Computed values

DFT-r2SCAN run on d-type potassium copper fluoride finished: magnetic moment = 0.00 μB per atom
DFT-HSE06 run on Ba₂OTe in C2/c finished: magnetic moment = 0.00 μB per atom
DFT-r2SCAN run on α-zinc phosphate finished: magnetic moment = 0.00 μB per atom
r2SCAN+rVV10 run on monoclinic potassium hexabromostannate finished: magnetic moment = 0.00 μB per atom
DFT-PBE run on erbium tungsten boride (ErWB₂) in Pnma (remark: 4f moments left out) finished: magnetic moment = 0.00 μB per atom
DFT-r2SCAN run on zinc manganese oxide (ZnMn₃O₆) in R3 (remark: the magnetic order is undecided) finished: magnetic moment = 0.10 μB per atom
DFT-r2SCAN run on potassium manganese iron arsenide (KMnFeAs₂) in P4₂/mmc finished: magnetic moment = 0.00 μB per atom
r2SCAN+rVV10 run on La₄Cu₂O₄Se₃ in I4/mmm finished: magnetic moment = 0.00 μB per atom
r2SCAN+rVV10 run on BeSbF₅ in Pnma finished: magnetic moment = 0.00 μB per atom
DFT-HSE06 run on spinel cobalt orthogermanate finished: magnetic moment = 0.86 μB per atom
DFT-r2SCAN run on radium manganese thorium oxide (RaMn₂ThO₆) in Pmc2₁ finished: magnetic moment = 0.80 μB per atom
r2SCAN+rVV10 run on lanthanum zirconium antimonide (La₃ZrSb₅) in P6₃/mcm finished: magnetic moment = 0.00 μB per atom